DFT results

1. a single Al adatom at an A step (with a square microfacet) of Au(111): RPBE (remark: a lower site may have been missed; the adatom is metastable, as it's lower once it enters or rearranges the surface) energy at the step's foot relative to the terrace -0.863 eV
2. isolated Au adatom at the A-type step (square microfacet) of Zr(0001): RPBE (remark: the program warned about an electronic state; the slab's magnetism may be an artefact) energy at the step's foot relative to the terrace -0.277 eV
3. isolated Cu adatom at the A-type step (square microfacet) of Ti(0001): RPBE energy at the step's foot relative to the terrace -0.452 eV
4. a single Ag adatom at an A step (with a square microfacet) of Re(0001): DFT-PBEsol energy at the step's foot relative to the terrace -0.593 eV